Computed values

With PBE, we obtain for BaAg2GeS4 [I-42m, no. 121] (+3% biaxial strain parallel to (001)) (remark: doubtful: the gap is so narrow that the bands may be inverted) a mh* (harmonic average over directions) of 0.520 m₀.
Calculations on ordered CdSe0.25Te0.75 [R3m, no. 160] with TPSS yield a calculated minimum direct energy gap of 0.547 eV.